Simulation summary

| formula | space group | system | method | remark | result |
|---|---|---|---|---|---|
| Al2SiO5 (amorphous) | - | one H2O molecule, at rest in the deepest energy well of a single cell, centered 1.87 Å from the closest atom of the undisturbed matrix, with a closest contact of 1.39 Å between H and O | r²SCAN+rVV10 | a learned potential made the glass; for the intact gas, which may also react with the glass | QTAIM charge of the molecule -0.10 e; r_max (longest bond in the molecule) 1.063 Å; maximum atomic displacement of the glass 0.62 Å; energy cost of deforming the glass 0.85 eV |
| non-crystalline Ta2O5 with 4.7 surface OH groups per square nanometer | - | reaction O-[C3H9Si]* + Ru(EtCp)2 → O-Ru(EtCp)* + [C3H9Si]EtCp (Ru(EtCp)2 = bis(ethylcyclopentadienyl)ruthenium) at a full inhibitor layer of (dimethylamino)trimethylsilane (bound by SiMe3(NMe2) + H* → SiC3H9* + C2H7N; 3.9 per nm²), less one molecule per cell,, 1.27 nm² periodic slab, gas held at 10 Pa | transition-state theory on r²SCAN+rVV10 | not checked against measurements; a higher saddle may lie on the way; crowded by its periodic images; from a constrained structure, not a true saddle; one patch of a glass that a learned potential made; the slab has a lower form; with estimated vibrations | log10 of net reaction events per site per second at 150 °C, disregarding competing reactions -31.5; log10 of net reaction events per site per second at 250 °C, disregarding competing reactions -25.6; log10 of net reaction events per site per second at 350 °C, disregarding competing reactions -21.8 |
| alpha-quartz SiO2 | P3_221 | F dopant on an O site (FO) | r²SCAN with HSE06 band edges | this method missed its lab check | highest stable charge state 1 e; minimum stable charge q_min -1 e |
| the reaction CH3C(CH)CH* → CH3CCH* + CH* on Al/Ir-terminated IrAl(110) | - | - | optB88-vdW//rev-vdW-DF2 | the same calculation in rev-vdW-DF2 missed its lab check | Ea from the adsorbed reactant 1.38 eV |
| porous organosilicate glass (SiCOH) with two methyl groups to three Si (modelled as Si27C18O45H54) | - | one H2 molecule, at one cell's bottleneck, centred 2.78 Å from the nearest atom of the undisturbed glass, closest contact H to H 2.83 Å, at the transition state | r²SCAN+rVV10 | the glass is a bond-switching model; a lower path may be missing | QTAIM charge of the molecule 0.00 e; molecular bond length 0.744 Å; maximum atomic displacement of the glass 0.10 Å; energy cost of deforming the glass 0.00 eV |
| ZrPtAl | P-62c | structure optimized with r2SCAN | LAK + Boltzmann transport with a constant relaxation time | the same calculation in r2SCAN missed its lab check on Hall coefficients for a constant mean free path; so anisotropic that a polycrystal's value can lie far from the mean | normal Hall coefficient at 295 K (low field along a, negative for n-type conduction) 0.732 ×10⁻¹⁰ m³/C; RH (ordinary, B → 0, B ∥ c, T = 295 K, negative if electron-like) 31.7 ×10⁻¹⁰ m³/C; ordinary Hall effect (OHE) coefficient averaged over orientations at 295 K (weak field, negative for electrons) 11.1 ×10⁻¹⁰ m³/C |
| H-terminated Si(110) surface, one H atop each top Si atom, after F substitution of 0.8 H nm⁻² | - | reaction H(surface) + 1/2 F2(g) → F(surface) + 1/2 H2(g), 1.25 nm^2 surface supercell | r²SCAN+rVV10 | this method missed its lab check on metals | mean energy change of the reaction on going from zero to this coverage -3.84 eV |
| SiF2 adsorption complex on clean Ir(111) | - | non-dissociative adsorption, θ = 0.98 nm⁻² | rev-vdW-DF2 | the same calculation in r2SCAN+rVV10 missed its lab check | E_ads (negative for stable adsorption) -3.06 eV |